DFT results

1. Ba4VN4 (P-1): the study of doping limits (r2SCAN, against HSE06's band edges) n-type dopability limit below the conduction-band minimum (CBM) -0.05 eV, p-type doping limit relative to the valence band maximum -0.57 eV
2. Hf4TiPo2 (I4/mmm): r2SCAN+D4 (remark: the magnetic order is undecided) magnetic moment per atom 0.00 μB per atom
3. ordered Hg0.5Cd1.5OF2 (Ibca): r2SCAN+rVV10 cell volume per atom 15.1 A^3/atom
4. Lu2ZrN3 (10-10) (P63/mmc): DFT (r2SCAN) vacuum work function 3.02 eV